First-principles data

an isolated pair of neutral H and C atoms (lowest electronic state found) was studied in scalar-relativistic r2SCAN, where its energy of the next electron configuration found above the lowest at 0.45 Å separation equals 0.17 eV, its energy of the next electron configuration found above the lowest at 0.5 Å separation equals 0.19 eV, its energy of the next electron configuration found above the lowest at 0.6 Å separation equals 0.18 eV, its energy of the next electron configuration found above the lowest at 0.7 Å separation equals 0.14 eV, its energy of the next electron configuration found above the lowest at 0.8 Å separation equals 0.06 eV and its energy of the next electron configuration found above the lowest at 0.9 Å separation equals 0.04 eV. Within detailed balance with unit sticking on rev-vdW-DF2, the AlH3(N(CH3)3) surface species on Co(0001) (remark: this method missed its lab check on binding energies) is found to have a log10 of the desorption rate constant in s⁻¹ at 200 °C of -13.1, a log10 of the desorption rate constant in s⁻¹ at 300 °C of -7.9 and a log10 of the desorption rate constant in s⁻¹ at 400 °C of -4.2. gaseous InCl2(Me-amd) (name: dichloro(N,N'-dimethylacetamidinato)indium) was studied in binary-encounter-Bethe (BEB) theory on Hartree-Fock orbitals with an ωB97M-V threshold (remark: not checked against measurements), where its total EI cross section (10 eV) equals 0.238 Å², its total EI cross section (12 eV) equals 0.667 Å², its total EI cross section (15 eV) equals 2.91 Å², its total EI cross section (20 eV) equals 7.67 Å², its total EI cross section (30 eV) equals 14.8 Å² and its total EI cross section (50 eV) equals 21.2 Å². An O atom (bonded to 1 In, 1 Ga and 2 Zn; 2.91 Å from the defect) at an O vacancy (charge +2; the missing O was bonded to 2 In and 2 Zn; nearest metals Zn at 2.1 Å, In at 2.4 Å, In at 2.5 Å, Zn at 2.5 Å and In at 3.2 Å) in amorphous oxide with a metal composition of In:Ga:Zn = 3:1:2 was studied in HSE06 on r2SCAN geometries (remark: such values missed their lab check; a learned potential made the glass), where its electric quadrupole coupling constant C_Q of the O-17 nucleus equals -3.22 MHz. Within DFT-LDA, polar orthorhombic (Pca21) Hf0.5Zr0.5O2 with Cd on 6.25% of the cation sites and compensating vacancies on 3.12% of the O sites (stress-free, one quasi-random Hf15Zr15Cd2O62 cell) (remark: not checked against measurements) is found to have a calculated band-gap energy (counting any defect levels) of 3.1 eV. Within transition-state theory on r2SCAN+rVV10, the reaction P-O + H2 → P-H + H-O of one molecule with one P-O bond in Si32P4O74 supercell representing PSG with Si/P = 8 (local geometry of one site picked for a low-energy final state: 1.58 Å bond from the attacked P (4 O ligands) to the leaving O (bound to 1 P and 1 Si, 147° apart)) (remark: not checked against measurements; the glass is a bond-switching model; may be several orders of magnitude too high; the highest of 2 saddles; the H passes by way of another atom; a higher saddle may lie on the way; no tunnelling or back reaction) is found to have a base-10 logarithm of the unimolecular rate constant in s⁻¹ for reaction of the pre-reactive complex at 25 °C of -24.0 and a lg r at 25 °C (reaction frequency r per bond in s⁻¹, gas uptake equilibrated at 1 bar) of -29.8. Within r2SCAN+rVV10, a surface N atom (bonded to 2 Si, and to Mg of the adsorbate; 1.5 Å below the adsorbate-free surface's top heavy atom) beside the adsorbed product of the step N-H* + MgCp2 → N-Mg(C5H5)* + CpH on β-Si3N4(0001) with 6.0 NH2 and 6.0 NH per nm² (coverage 0.67 per nm²) (remark: the product may have lower forms) is found to have a min. N-Si bond distance of 1.66 Å, a largest bonded N–Si distance of 1.67 Å and a substrate–adsorbate bond distance d(N–Mg) of 2.00 Å. The reaction [C2H3O2]* + HfCl4 → Cl* + [C2H3O2]HfCl3* at a full inhibitor layer of acetic acid (bound by AcOH → C2H3O2* + ½ H2; 7.6 per nm²), less one molecule per cell, on bare Ru(0001) surface (surface cell area 1.57 nm², p = 10 Pa) was studied in transition-state theory on optB88-vdW//r2SCAN+rVV10 (remark: not checked against measurements; a higher saddle may lie on the way; the product can fall back, so it assumes a further step that takes 1 s; with estimated vibrations), where its log10 of the net turnover frequency in s⁻¹ at 150 °C, neglecting competing reactions equals 4.0, its log10 of the net turnover frequency in s⁻¹ at 250 °C, neglecting competing reactions equals 1.2 and its log10 of the net turnover frequency in s⁻¹ at 350 °C, neglecting competing reactions equals -1.1. missing O atom with H added, near the boundary of amorphous HfO2 on amorphous InGaZnO4 (at a depth of 2.4 Å in amorphous InGaZnO4 from interface 1) was studied in HISS (remark: one site in one model; includes a wider rearrangement of the stack; not checked against measurements), where its dissociation energy for release of a free H atom, defect charge q = +1 in both initial and final states equals 2.86 eV. gaseous Nb(O)Me2⁻ (anion of: dimethyloxoniobium) was studied in ωB97M-V//ωB97X-D3(BJ) (remark: a ground state's spin is unsure), where its ground-state spin multiplicity (2S + 1) equals 3. the dissociation of an isolated ReO2F2 molecule into ReO2F and F⁻ upon capture of a free electron was studied in B2GP-PLYP-D3(BJ)//ωB97X-D3(BJ) (remark: not checked against measurements), where its thermochemical threshold at 0 K equals 0.81 eV. Within scalar-relativistic r2SCAN, the isolated neutral Mg–Cr diatomic system (lowest electronic state identified) is found to have a HOMO eigenvalue at an interatomic distance of 1 Å of -3.15 eV, a HOMO eigenvalue at an interatomic distance of 1.1 Å of -3.00 eV, a HOMO eigenvalue at an interatomic distance of 1.2 Å of -2.81 eV, a HOMO eigenvalue at an interatomic distance of 1.3 Å of -3.08 eV, a HOMO eigenvalue at an interatomic distance of 1.4 Å of -3.03 eV and a HOMO eigenvalue at an interatomic distance of 1.5 Å of -2.95 eV.